According to rev-vdW-DF2, tetragonal Sr₂Mo₄Si₃GeC₂ in #107 (remark: doubtful: it includes the strain energy of another functional's geometry) has an energy of mixing ΔE_mix (reference states: SrMo₂Si₂C and SrMo₂Ge₂C, both in space group P4/mmm) of -0.981 meV atom⁻¹.